Computed values

One H2 molecule in amorphous Si$_{40}$O$_{70}$ cell representing SiOₓ at x = 1.75 (energetically preferred site in one glass model, centered 3.04 Å from the nearest atom of the unperturbed network, closest approach H–O at 2.78 Å) was studied in rev-vdW-DF2 on r2SCAN+rVV10 geometries (remark: not checked against measurements; the glass is a bond-switching model), where its incorporation energy E$_{inc}$ (free-gas reference, negative means bound) equals -0.13 eV.
Zr interstitial in a-Ti$_{42}$C$_{17}$N$_{41}$ (inserted into the largest voids, then relaxed, average over sites) was studied in RPBE on r2SCAN geometries (remark: not checked against measurements; a learned potential made the glass), where its dissolution energy relative to bulk Zr equals -1.55 eV.
Within rev-vdW-DF2 on r2SCAN+rVV10 geometries, one HCl molecule in amorphous SiOCN (hydrogen content 11 at.%, cell composition Si$_{40}$O$_{40}$N$_{18}$C$_{10}$H$_{14}$) (energetically preferred site in one glass model, centered 2.7 Å from the nearest atom of the unperturbed network, closest approach H–O at 1.74 Å) (remark: not checked against measurements; the glass is a bond-switching model; for the intact gas, which may also react with the glass) is found to have an incorporation energy E$_{inc}$ (free-gas reference, negative means bound) of -0.58 eV.
In interstitial in a-Al$_{3}$O$_{3}$N (total charge +1, E$_{F}$ halfway between the band edges, sample mean over cells with the metal at each cell's lowest-energy site) was studied in DD-PBE0 on r2SCAN geometries (remark: not checked against measurements; a learned potential made the glass), where its dissolution energy with respect to a free In atom equals -0.67 eV.
H trapped at a vacancy of Hf in HfC (Fm-3m) (H next to 5 Hf, host C displaced off the lattice sites, including the vacancy's formation, H taken from H2 gas, removed Hf referred to the pure element) was studied in r2SCAN+rVV10 on rescaled r2SCAN geometries (remark: not checked against measurements), where its dissolution energy neglecting zero-point vibrations equals 8.17 eV and its energy of dissolution (r2SCAN ZPVE included) equals 8.19 eV.
Within rev-vdW-DF2 on r2SCAN+rVV10 geometries, one CH4 molecule in Si$_{36}$N$_{22}$C$_{28}$H$_{54}$ model of a-SiCN:H at 39 at% H (lowest-energy interstitial site of one cell, centre 2.66 Å from the nearest pristine host atom, shortest nonbonded contact H···H 2.36 Å) (remark: not checked against measurements; the glass is a bond-switching model) is found to have an incorporation energy E$_{inc}$ (free-gas reference, negative means bound) of -0.28 eV.
Within PBEsol on rescaled r2SCAN geometries, the bound B–vacancy pair, with the vacancy on the Ni site, in trinickel silicide (Ni$_{3}$Si) (Pm$\bar{3}$m) (B with 8 Ni and 4 Si neighbors, incl. Ni vacancy formation, μ_B from B$_{2}$H$_{6}$ with H$_{2}$ as product, μ_Ni from pure Ni) (remark: not checked against measurements) is found to have a dissolution energy neglecting zero-point vibrations of 1.03 eV and an energy of dissolution (r2SCAN ZPVE included) of 0.64 eV.
Within r²SCAN, Al interstitial in a-Al$_{2}$SiO$_{5}$ (total charge +3, E$_{F}$ halfway between the band edges, sample mean over cells with the metal at each cell's lowest-energy site) (remark: not checked against measurements; a learned potential made the glass) is found to have a dissolution energy relative to bulk Al of -1.13 eV and a dissolution energy with respect to a free Al atom of -4.72 eV.